DFT results

Compound	Space group	Theory	Remark	Result
TiFe5	Cmmm	r²SCAN	-	site magnetic moment (max.) 2.63 μB; J$_{s}$ 1.67 T; magnitude of the spin polarisation of the Fermi-level density of states 46 %
Rb18La5TiSb12O36	C2/m	HSE	the magnetic order is undecided	site magnetic moment (max.) 0.73 μB; J$_{s}$ 0.01 T
orthorhombic Zn$_{2}$VO$_{4}$	Imma	r²SCAN	-	site magnetic moment (max.) 0.77 μB; J$_{s}$ 0.00 T; ferromagnetic stabilization energy relative to the lowest competing magnetic order -16 meV per magnetic atom
tetragonal Sr$_{2}$CeTi$_{2}$O$_{7}$	I4/mmm	r²SCAN+rVV10	the magnetic order is undecided	site magnetic moment (max.) 1.11 μB; J$_{s}$ 0.03 T; magnitude of the spin polarisation of the Fermi-level density of states 15 %; ferromagnetic stabilization energy relative to the lowest competing magnetic order -11 meV per magnetic atom
hexagonal CeCo3Ga2	#189	r²SCAN	-	site magnetic moment (max.) 1.82 μB; J$_{s}$ 0.40 T; magnitude of the spin polarisation of the Fermi-level density of states 44 %
rhombohedral Ba$_{2}$MnB$_{6}$O$_{12}$	R-3	r²SCAN	the magnetic order is undecided	site magnetic moment (max.) 4.29 μB; J$_{s}$ 0.24 T; ferromagnetic stabilization energy relative to the lowest competing magnetic order 0.0 meV per magnetic atom
double perovskite Sr$_{2}$ErMoO$_{6}$	-	r²SCAN	4f moments left out; the magnetic order is undecided	site magnetic moment (max.) 0.52 μB; J$_{s}$ 0.09 T; magnitude of the spin polarisation of the Fermi-level density of states 100 %; ferromagnetic stabilization energy relative to the lowest competing magnetic order 2 meV per magnetic atom
tetragonal Hf$_{2}$MnSi$_{2}$	P4/mbm	r²SCAN	-	site magnetic moment (max.) 3.17 μB; J$_{s}$ 0.37 T; magnitude of the spin polarisation of the Fermi-level density of states 27 %; ferromagnetic stabilization energy relative to the lowest competing magnetic order 62 meV per magnetic atom
orthorhombic Y$_{2}$Zn$_{3}$	Cmcm	r²SCAN	the magnetic order is undecided	site magnetic moment (max.) 0.16 μB; J$_{s}$ 0.05 T; magnitude of the spin polarisation of the Fermi-level density of states 21 %; ferromagnetic stabilization energy relative to the lowest competing magnetic order 3 meV per magnetic atom
Nb2Co3Ga	P63/mmc	r²SCAN	-	site magnetic moment (max.) 1.90 μB; J$_{s}$ 0.91 T; magnitude of the spin polarisation of the Fermi-level density of states 10 %; ferromagnetic stabilization energy relative to the lowest competing magnetic order 36 meV per magnetic atom
Sc9In3N2	P-3m1	r²SCAN+rVV10	the magnetic order is undecided	site magnetic moment (max.) 0.17 μB; J$_{s}$ 0.11 T; magnitude of the spin polarisation of the Fermi-level density of states 37 %; ferromagnetic stabilization energy relative to the lowest competing magnetic order 4 meV per magnetic atom
Bi7ReSb24Se48	Cm	r²SCAN+rVV10	the magnetic order is undecided	site magnetic moment (max.) 1.17 μB; J$_{s}$ 0.01 T; ferromagnetic stabilization energy relative to the lowest competing magnetic order 0.0 meV per magnetic atom